| formula | case | theory | remark | energy shift of the bands in cation layer 1 upon defect formation (EF set to zero) [eV] | energy shift of the bands in cation layer 2 upon defect formation (EF set to zero) [eV] | energy shift of the bands in cation layer 3 upon defect formation (EF set to zero) [eV] | energy shift of the bands in cation layer 4 upon defect formation (EF set to zero) [eV] | energy shift of the bands in cation layer 5 upon defect formation (EF set to zero) [eV] | energy shift of the bands in cation layer 6 upon defect formation (EF set to zero) [eV] |
|---|---|---|---|---|---|---|---|---|---|
| short-circuited Mo(110)/Hf0.5Zr0.5O2(001)/Mo(110) capacitor with a polar Pca2_1 film | 8 cation planes thick, ordered alloy, bcc Mo strained to fit the film, abrupt single-domain model, polarization counted from cubic fluorite, polarized from bottom to top, one added H atom between cation planes 2 and 3 from the bottom, one per 79 Å², neutral cell, planes counted from the interface the polarization points away from | r²SCAN+rVV10 | not checked against measurements | -0.13 | -0.28 | -0.23 | -0.20 | -0.13 | -0.09 |
| a shorted capacitor of polar (Pca21) Hf0.5Zr0.5O2 (111) between Ir(111) electrodes | 6 cation planes thick, ordered alloy, fcc Ir strained to fit the film, abrupt single-domain model, polarization counted from cubic fluorite, polarized from bottom to top, with one O vacancy just above cation plane 4 from the bottom (by its place in the cubic fluorite), on a site that is threefold in the bulk, one per 45 Å², neutral cell, planes counted from the interface that the polarization points away from | r²SCAN+rVV10 | not checked against measurements; the defect may be spread over several sites | 0.02 | -0.02 | -0.29 | -0.34 | -0.31 | -0.09 |
| short-circuited TiN(111)/Pca2_1-Hf0.5Zr0.5O2(001)/TiN(111) heterostructure with each electrode terminated by its Ti plane | 8 cation planes thick, ordered alloy, rock-salt TiN strained to fit the film, abrupt single-domain model, polarization counted from cubic fluorite, polarized from bottom to top, with one added O atom in the bottom electrode, one per 79 Å², neutral cell, planes counted from the interface that the polarization points away from | r²SCAN+rVV10 | not checked against measurements; an electrode reconstructed; the defect may be spread over several sites; the film became distorted at an interface | 0.00 | 0.07 | 0.05 | 0.04 | 0.02 | 0.01 |